DFT results

Crystal	Space group	Method	Remark	Energy of mixing from GaAl and TlAl in the R-3m structure [meV/atom]
TlGa3Al4	No. 166	DFT (PBE)	doubtful: it includes the strain energy of another functional's geometry	45.79